1. orthorhombic Sn₂LaBa (Cmcm): DFT (r2SCAN) V_zz(Ba) -5.18 ×10²¹ V/m², asymmetry parameter η of the Ba EFG tensor 0.07, magnitude of the Ba quadrupole coupling constant 29.6 MHz, maximum barium nuclear quadrupole resonance (NQR) frequency 14.8 MHz, V_zz(La) 8.10 ×10²¹ V/m², asymmetry parameter η of the La EFG tensor 0.52
2. triclinic BaBS₃ (P1): r2SCAN+rVV10 and r2SCAN hole polaron effective mass 6.1 mₑ
3. trigonal Ta₂AuAgS₄ (P3̄m1): DFT (r2SCAN) V_zz(Au) -38.9 ×10²¹ V/m², asymmetry parameter η of the Au EFG tensor 0.00, magnitude of the Au quadrupole coupling constant 515 MHz, maximum gold nuclear quadrupole resonance (NQR) frequency 258 MHz
4. Bi₂S₃ (100) (Pnma)/GdGaO₃ (001) (Pnma) interface: r2SCAN+rVV10 with HSE06 band edges (remark: 4f levels left out) conduction-band offset (Bi₂S₃ minus GdGaO₃) -2.98 eV
5. tetragonal Sn₂Au (I4/mcm): DFT (r2SCAN) V_zz(Au) 7.42 ×10²¹ V/m², asymmetry parameter η of the Au EFG tensor 0.00, magnitude of the Au quadrupole coupling constant 98.1 MHz, maximum gold nuclear quadrupole resonance (NQR) frequency 49.1 MHz
6. monoclinic InAu₂Sr₂ (C2/c), 197Au Mössbauer resonance: DFT (r2SCAN) quadrupole splitting ΔE_Q of Au 3.21 mm/s, V_zz(Au) 29.9 ×10²¹ V/m², asymmetry parameter η of the Au EFG tensor 0.26
7. rhombohedral ZrBaO₃ (R3̄c), substitutional La impurity at the Ba site, in the growth that favours it most: r2SCAN with HSE06 band edges (remark: further charges may be stable) defect formation enthalpy with the Fermi energy at midgap -1.42 eV
8. CsPbCl₃ (100) (Pm3̄m)/SrBi₂Ta₂O₉ (100) (Cmc2₁) interface: r2SCAN+rVV10 with HSE06 band edges (remark: this method missed its lab check) conduction-band offset (CsPbCl₃ minus SrBi₂Ta₂O₉) 0.04 eV
9. triclinic OsPbF₆ (P1̄): DFT (r2SCAN) asymmetry parameter η of the Pb EFG tensor 0.22, V_zz(Os) 34.9 ×10²¹ V/m², asymmetry parameter η of the Os EFG tensor 0.36, magnitude of the Os quadrupole coupling constant 725 MHz, maximum osmium nuclear quadrupole resonance (NQR) frequency 370 MHz
10. hexagonal Zn₂Ba₂Sb₂O (P6₃/mmc), p-type transport: r2SCAN+SOC (remark: The undoped crystal's own electrons and holes change the coefficient by 10 μV/K or more up to 10¹⁹ per cm³ at 900 K, and the second set's often at heavier doping and lower temperature too. Those values hang on the gap, and on giving electrons and holes the same relaxation time. r2SCAN usually makes a gap too narrow. HSE06 gives these bands a gap of 0.85 eV) maximum power factor divided by relaxation time at room temperature 3.0 ×10¹⁰ W/(m K² s), maximum power factor divided by relaxation time at 600 K 9.1 ×10¹⁰ W/(m K² s), maximum power factor divided by relaxation time at 900 K 16 ×10¹⁰ W/(m K² s)
11. natroxalate (Na₂C₂O₄), at 300 K: DFT (r2SCAN) lattice contribution to the thermal conductivity parallel to a 2.5 W/mK, lattice thermal conductivity along the b axis 2.3 W/mK
12. rhombohedral Al₃MnTa₂ (R3̄m): r2SCAN+SOC μ_orb of Mn (spins ∥ [−0.02 0.02 1]) 0.050 Bohr magnetons, μ_orb of Mn (spins ∥ [1 −1 0.01]) 0.062 Bohr magnetons
13. ZrAu (P4/nmm), 197Au Mössbauer spectrum: DFT (r2SCAN) quadrupole splitting ΔE_Q of Au -1.83 mm/s, V_zz(Au) -17.3 ×10²¹ V/m², asymmetry parameter η of the Au EFG tensor 0.00
14. double perovskite ReScSr₂O₆: r2SCAN shifted to the HSE06 gap direct optical absorption coefficient α at λ = 589 nm 25 per μm
15. monoclinic OsGd₂NaO₆ (P2₁/c): DFT (r2SCAN) V_zz(Os) 4.64 ×10²¹ V/m², asymmetry parameter η of the Os EFG tensor 0.60, magnitude of the Os quadrupole coupling constant 96.4 MHz, maximum osmium nuclear quadrupole resonance (NQR) frequency 51.0 MHz
16. delta-BiB₃O₆, free carriers (electrons): HSE06+SOC maximum power factor divided by relaxation time at room temperature 6.0 ×10¹⁰ W/(m K² s), maximum power factor divided by relaxation time at 600 K 11 ×10¹⁰ W/(m K² s), maximum power factor divided by relaxation time at 900 K 16 ×10¹⁰ W/(m K² s)
17. tetragonal Ni₄TiAs₂ (P4₂/mnm): DFT (r2SCAN) Curie point T_c 36 K, T_MF 41 K, Weiss temperature 41 K, magnon band width 36 meV
18. cubic IrGdRb₂O₆ (Fm3̄m): DFT (r2SCAN) Fermi-level density of states g(E_F) in the presence of SOC 0.34 per eV per atom
19. orthorhombic ZrCuKSe₃ (Cmcm), Cu-on-Zr antisite: hybrid DFT (HSE06) (remark: further charges may be stable) triple acceptor level (2-/3-) above E_v 0.34 eV, triple acceptor level (2-/3-) below E_c 0.68 eV
20. rhombohedral Pt₃PdRh₃ (R3̄): r2SCAN+SOC Rh orbital moment for magnetization along the c axis 0.052 Bohr magnetons, Pd orbital moment for magnetization along the c axis 0.014 Bohr magnetons, Pt orbital moment for magnetization along the c axis 0.073 Bohr magnetons, orbital moment of Rh for a-axis magnetisation 0.058 Bohr magnetons, orbital moment of Pd for a-axis magnetisation 0.014 Bohr magnetons, orbital moment of Pt for a-axis magnetisation 0.068 Bohr magnetons
21. delafossite InAgO₂ (R3̄m), substitutional Mg impurity at the In site, in equilibrium with the phases into which the crystal would decompose: r2SCAN with HSE06 band edges defect formation enthalpy with the Fermi energy at midgap 0.83 eV
22. WGe2 (Pnma), holes: HSE06+SOC Seebeck coefficient at room temperature and a carrier concentration of 1e+20 cm⁻³ 7 uV/K
23. tetragonal PdIrNi₂Si₂ (P4mm): DFT (r2SCAN) lowest plasmon energy ħω_pl 19.25 eV, hyperbolic bandwidth 0.00 eV
24. orthorhombic Al₆Ga₂Pt (Immm): DFT (r2SCAN) V_zz(Pt) -3.69 ×10²¹ V/m², asymmetry parameter η of the Pt EFG tensor 0.35
25. tetragonal NiCo₂MgC (P4/mmm): r2SCAN+SOC magnetocrystalline anisotropy energy per unit volume 1.27 MJ/m³, E_MCA 0.22 meV per magnetic atom
26. rhombohedral SnBaF₆ (R3̄), substitutional Sb impurity at the Sn site, in the growth that favours it most: r2SCAN with HSE06 band edges energy of formation for net charge 0 with the electron chemical potential at the VBM 1.10 eV
27. trigonal ZnBaO₂ (P3₁21), native Ba interstitial: r2SCAN with HSE06 band edges (remark: further charges may be stable) donor level (+/0) above E_v 3.91 eV
28. C10H8AuCl2N3O3 (C2/c): r2SCAN+rVV10 V_zz(Au) -5.59 ×10²¹ V/m², asymmetry parameter η of the Au EFG tensor 0.93, magnitude of the Au quadrupole coupling constant 73.9 MHz, maximum gold nuclear quadrupole resonance (NQR) frequency 42.0 MHz
29. a-Al₀.₇Hf₀.₃O₁.₂N₀.₃ on a MoS₂ monolayer substrate: DFT (r2SCAN) (remark: a learned potential made the glass; this method failed its lab check) insulator density 5.362 g/cc, ion-clamped dielectric constant of the insulator 3.571
30. Ba2Ti4O9F2 (C2/m), Al on Ti's site, site 4i at 0.17 0 0.23, in the growth that favours it most: r2SCAN with HSE06 band edges (remark: further charges may be stable) energy of formation for net charge 0 with the electron chemical potential at the VBM 1.93 eV
31. tetragonal Hf₃Ba₄O₁₀ (I4/mmm), substitutional vanadium impurity at the Hf site, site 4e at 0 0 0.14, in the growth that favours it most: r2SCAN with HSE06 band edges energy of formation for net charge +1 with the electron chemical potential at the VBM -1.77 eV, energy of formation for net charge 0 with the electron chemical potential at the VBM 0.56 eV, energy of formation for net charge -1 with the electron chemical potential at the VBM 3.83 eV, energy of formation for net charge -2 with the electron chemical potential at the VBM 7.99 eV
32. orthorhombic TiBaO₃, substitutional Mn impurity at the Ti site, in the growth that favours it most: r2SCAN with HSE06 band edges (remark: By its imaginary polar vibration the perfect crystal would distort at 0 K, and these numbers are for the undistorted form) energy of formation for net charge +1 with the electron chemical potential at the VBM -0.17 eV, energy of formation for net charge 0 with the electron chemical potential at the VBM 0.65 eV, energy of formation for net charge -1 with the electron chemical potential at the VBM 3.02 eV, energy of formation for net charge -2 with the electron chemical potential at the VBM 5.63 eV